Calculated properties

rev-vdW-DF2 predicts that HCHO adsorbed on Al/Cu-terminated θ-CuAl2(101) (remark: this method missed its lab check) has an adsorption energy (negative if bound) of -1.60 eV and a formation energy (against CH4(g), H2O(g) and H2(g)) of 0.74 eV.
r²SCAN+rVV10 predicts that MoCl₅ on Ge(100)-(2×1) where every dimer carries one OH on one atom and one H on the other, the OH always on the same side of the row (molecular adsorption, coverage 0.78 nm⁻²) (remark: not checked against measurements; a bond of the surface opens) has an adsorption energy (negative if bound) of -1.97 eV.
RPBE-D3//r²SCAN+rVV10 predicts that InCl3 adsorbed on bare monoclinic ZrO2(-111) (coverage 0.75 per nm², intact) (remark: not checked against measurements; counts from the monomer, though the vapour can be largely dimers) has an adsorption energy (negative if bound) of -2.24 eV.
rev-vdW-DF2 gives RuCl₂(CO)₃ on Ru(0001) with 3.9 preadsorbed C₂H₅ per nm² (A = 1.02 nm²) (remark: this method missed its lab check on clean surfaces) an adsorption energy (negative if bound) of -4.27 eV.
r²SCAN+rVV10//rev-vdW-DF2 predicts that Ni(tmeda)Cl2 adsorbed on Ni/Si-terminated NiSi(111) precovered with 7.8 Ni per nm² (1.54 nm² cell, tmeda: tetramethylethylenediamine) (remark: the same calculation in rev-vdW-DF2 missed its lab check on clean surfaces; an adsorbed state may be short-lived; it may split as it lands; may be bound too weakly, as this method favours another spin) has an adsorption energy (negative if bound) of -2.61 eV.
RPBE//rev-vdW-DF2 gives atomic I adsorbed on Ir(111) precovered with 5.8 I per nm² (1.03 nm² cell) (remark: the same calculation in rev-vdW-DF2 missed its lab check on clean surfaces) an adsorption energy (negative if bound) of -1.46 eV and a change in adsorption energy from the clean surface (positive if weaker) of 0.91 eV.
r²SCAN+rVV10//rev-vdW-DF2 gives MoF₅ on Si-terminated tetragonal MoSi₂(112) with 6.5 preadsorbed Cl atoms per nm² (A = 1.24 nm²) (remark: the same calculation in rev-vdW-DF2 missed its lab check on clean surfaces; the surface itself rearranges; the layer rearranges into a higher form than its reference, and a lower one may exist; may include a further rebuilding of the surface) an adsorption energy (negative if bound) of -1.63 eV.
r²SCAN+rVV10//rev-vdW-DF2 gives CH₂CNH on Co/Si-terminated CoSi₂(110) (remark: the same calculation in rev-vdW-DF2 missed its lab check) an adsorption energy (negative if bound) of -2.68 eV and a formation energy (against CH4(g), NH3(g) and H2(g)) of 2.09 eV.
RPBE//rev-vdW-DF2 predicts that CH₃CH₂OH on Rh(111) with 3.0 preadsorbed PF₃ per nm² (A = 1.01 nm²) (remark: the same calculation in rev-vdW-DF2 missed its lab check on clean surfaces) has an adsorption energy (negative if bound) of 0.14 eV and a change in adsorption energy from the clean surface (positive if weaker) of 0.09 eV.
optB88-vdW//rev-vdW-DF2 predicts that NH₃ on the Al-terminated (100) surface of NiAl (remark: the same calculation in rev-vdW-DF2 missed its lab check) has an adsorption energy (negative if bound) of -1.30 eV.
rev-vdW-DF2 gives adsorbed methanol (MeOH) on the bare (100) facet of ZrN (molecular adsorption, coverage 0.73 nm⁻²) (remark: the same calculation in r2SCAN+rVV10 missed its lab check; the program warned about an electronic state) an adsorption energy (negative if bound) of -0.82 eV.
RPBE//rev-vdW-DF2 predicts that MoCp2Cl2 adsorbed on Mo(110) precovered with 11.4 O per nm² (1.75 nm² cell) (remark: the same calculation in rev-vdW-DF2 missed its lab check on clean surfaces; the layer has a lower arrangement that the search missed) has an adsorption energy (negative if bound) of -0.92 eV.
r²SCAN+rVV10//rev-vdW-DF2 gives AlH(CH₃)₂_ad on the CoAl(110) facet terminated by both Al and Co and already bearing Cl adatoms at an areal density of 6.6 nm⁻² (A = 0.91 nm²) (remark: the same calculation in rev-vdW-DF2 missed its lab check on clean surfaces; the slab's lower magnetic state isn't used) an adsorption energy (negative if bound) of -2.26 eV.
optB88-vdW//rev-vdW-DF2 gives CO adsorbed on Ni-terminated δ-Ni2Si(100) (axes b < a < c) precovered with 5.7 CO per nm² (A = 1.05 nm²) (remark: the same calculation in rev-vdW-DF2 missed its lab check on clean surfaces) an adsorption energy (negative if bound) of -1.49 eV and a change in adsorption energy from the clean surface (positive if weaker) of 0.30 eV.
r²SCAN+rVV10//rev-vdW-DF2 predicts that CH₃N(CH₃)CH₂CHCH₂ on the Al-terminated (10-11) surface of Ni₂Al₃ (remark: the same calculation in rev-vdW-DF2 missed its lab check) has an adsorption energy (negative if bound) of -2.83 eV and a formation energy (against CH4(g), NH3(g) and H2(g)) of 3.18 eV.
HSE06-D3//r²SCAN+rVV10 gives HfCp(NMe2)3 adsorbed on hydroxylated bixbyite In2O3(111), with 3.4 bridging OH per nm² (molecular adsorption, coverage 0.56 nm⁻²) (remark: not checked against measurements; a bond of the surface opens) an adsorption energy (negative if bound) of -1.65 eV.
RPBE-D3//r²SCAN+rVV10 gives W(CO)₆ over fluorinated rutile TiO₂(110) bearing F at 5.2 nm⁻² in terminal and 5.2 nm⁻² in bridging sites (molecular adsorption, coverage 0.87 nm⁻²) (remark: not checked against measurements; the gap nearly closes, so it's sensitive to the cell and method; depends on the slab's thickness; the surface is metastable, as it has a lower form) an adsorption energy (negative if bound) of -0.46 eV.
rev-vdW-DF2 predicts that pyridine adsorbed on bare IrO2(110) (coverage 0.83 per nm², intact) (remark: the same calculation in r2SCAN+rVV10 missed its lab check; the thin slab distorts) has an adsorption energy (negative if bound) of -2.66 eV.
rev-vdW-DF2 predicts that CH3NC(CH3)NCH2 adsorbed on Al/Cu-terminated η2-CuAl(001) (axes b < c < a) (remark: this method missed its lab check) has an adsorption energy (negative if bound) of -3.63 eV and a formation energy (against CH4(g), NH3(g) and H2(g)) of 2.51 eV.
optB88-vdW//rev-vdW-DF2 predicts that Si₂Cl₆ on F-covered, Si-terminated TiSi₂(111) (C54 phase, F coverage 13.2 nm⁻²) (A = 1.36 nm²) (remark: the same calculation in rev-vdW-DF2 missed its lab check on clean surfaces; the surface itself rearranges; the layer rearranges into a lower form than its reference; the layer has a lower arrangement that the search missed; the search may have missed a lower arrangement of the layer; may include a further rebuilding of the surface; the layer is metastable) has an adsorption energy (negative if bound) of -0.65 eV and a change in adsorption energy from the clean surface (positive if weaker) of -0.01 eV.
optB88-vdW//rev-vdW-DF2 gives dmbd adsorbed on Al/Ru-terminated RuAl(110) (dmbd: 2,3-dimethylbutadiene) (remark: the same calculation in rev-vdW-DF2 missed its lab check) an adsorption energy (negative if bound) of -2.17 eV and a formation energy (against CH4(g) and H2(g)) of 3.58 eV.
ωB97M-V//r²SCAN+rVV10 gives pyridine adsorbed on α-cristobalite SiO2(101) with 4.9 NH2 per nm² (molecular adsorption, coverage 0.61 nm⁻²) (remark: not checked against measurements; the surface is metastable, as it has a lower form) an adsorption energy (negative if bound) of -0.56 eV.
ωB97M-V//r²SCAN+rVV10 predicts that MgCp2 adsorbed on bare GaAs(110) (molecular adsorption, coverage 0.74 nm⁻²) (remark: the same calculation in r2SCAN+rVV10 missed its lab check; partly dissociated, with a bond stretched by over 18%) has an adsorption energy (negative if bound) of -1.09 eV.
optB88-vdW//rev-vdW-DF2 gives AlH(CH₃)₂_ad on the Al₃Sc(111) facet terminated by both Al and Sc and already bearing CH₃ at a surface density of 8.6 nm⁻² (A = 1.16 nm²) (remark: the same calculation in rev-vdW-DF2 missed its lab check on clean surfaces) an adsorption energy (negative if bound) of -0.72 eV.